We ran r2SCAN+U on Ca2Co2O5 in #57 and found that its size of the spin polarisation at Fermi level is 81 %.

When the (010) facet of YPdCd2 in #63 is calculated with r2SCAN meta-GGA, the work function is 3.3 eV.

When Ag(SO2)(AsF6) in #14 is calculated with r2SCAN meta-GGA, the net moment is 0.0 μB per atom.

When Li7VAs4 in #137 is calculated with r2SCAN meta-GGA, the density is 3.10 g/cm³, the energy above competing phases is -20 meV/atom and the cohesive energy is 3.04 eV/atom.

We ran r2SCAN+rVV10 on Pr4C2Br5 in #12 and found that its bulk modulus is 33 GPa.

We ran r2SCAN meta-GGA on ScNi2In2 in #164 and found that its bulk modulus is 108 GPa.

We ran r2SCAN+rVV10 on Ag3Bi8S13 in C2/m and found that its density is 6.95 g/cm³, its energy above competing phases is 38 meV/atom, its cohesive energy is 3.27 eV/atom and its states at Fermi level is 0.14 per eV per atom.

We ran HSE06 hybrid DFT on Ca2CdO3 in Cmcm and found that its calculated band gap is 3.1 eV.

When Ba6Mn5O16 in Cmce is calculated with r2SCAN+rVV10, the shear modulus is 53 GPa and the Young's modulus is 137 GPa.

When Nb3SeS3 in #11 is calculated with r2SCAN+rVV10, the surface energy of the lowest termination of the easiest face is 0.58 J/m² and the work function of the lowest termination of the easiest face is 4.95 eV.

We ran r2SCAN+rVV10 on the (011) facet of rubidium cadmium chloride in #62 and found that its surface energy is 0.3 J/m².

When the (010) facet of Ag2CdSiTeS3 in #8 is calculated with the study of adsorption in HSE06 (starting from r2SCAN+rVV10's structures), the adsorption energy of CO by HSE06 is -0.24 eV.

When Ag5Se3 in P-1 is calculated with HSE06 hybrid DFT, the calculated band gap is 0.0 eV.

We ran r2SCAN+rVV10 on the (001) facet of Ag4SnSe5 in #87 and found that its work function is 5.0 eV.

When ordered Hg0.75Zn0.25S in #215 (element: Zn) is calculated with r2SCAN, initial state alone, the mean initial-state estimate of the Zn 2p3/2 binding energy is 1019.99 eV and the range of the initial-state estimates of Zn 2p3/2 over the sites is 0.00 eV.

When a helium interstitial defect in Hf3BN2 in #71 is calculated with r2SCAN meta-GGA, the binding energy of one added He atom is -4.26 eV, the volume that one added He atom takes up is 6.1 Å³ and the change of the cell's net moment with one He atom added is 0.00 μB.

When interstitial Li in inverse spinel MgGa2O4 in Imma is calculated with r2SCAN meta-GGA (remark: may include the filling of a band), the binding energy of one added Li atom is -1.50 eV and the voltage for one added Li atom is -1.50 V.

We ran HSE06 hybrid DFT on Hg2Sn3Se8 in #12 and found that its calculated band gap is 0.8 eV.

When Ti2AlSi3 in #38 is calculated with r2SCAN+rVV10, the shear modulus is 110 GPa and the Young's modulus is 260 GPa.

We ran r2SCAN meta-GGA on the (20-1) facet of Li2Sn2S3 in #12 (remark: on (20−1), next to S and Sn) and found that its energy of H2's fragments side by side in r2SCAN is 1.10 eV.

When Rb3BiBr6 in #62 is calculated with r2SCAN+rVV10, the net moment is 0.0 μB per atom.

When Sr8Cu8BrF31 in #8 is calculated with r2SCAN+U, the bulk modulus is 69 GPa.

When MgCoSi2 in #63 is calculated with r2SCAN meta-GGA, the elongation of the equilibrium shape is 1.02, the flatness of the equilibrium shape is 1.07, the share of the equilibrium shape on its main form of face is 19 %, the mean surface energy of the equilibrium shape is 1.442 J/m², the formation energy of a 5 nm particle is -0.139 eV per atom and the sphericity of the equilibrium shape is 0.96.

We ran r2SCAN+rVV10 on the (210) facet of silver indium sulfide in #33 (remark: perhaps lowered by a distortion) and found that its surface energy is 0.6 J/m².